Calculations on GaInAsBi (P3m1) (-1% biaxial strain in the (11-20) plane) with PBE+D3(BJ) yield a calculated band gap of 0.0 eV.
Calculations on MnP-type vanadium arsenide (under biaxial strain of +2% in the (010) plane) with PBE yield a volume of 16 Å³ per atom.
Calculations on Mg3Y2As4 (P-43m) (ε_biax = +1.5% in the (001) plane, all other strains zero) with LDA yield a hole mass (harmonic mean over directions) of 0.442 m_e, an energy relative to the unstrained cell of 4.794 meV/atom and a mean in-plane stress, positive in tension of 1.765 GPa.
Calculations on Sc4InN5 (I4/mmm) with HSE06+D3(BJ)-ATM yield a calculated band gap of 1.3 eV.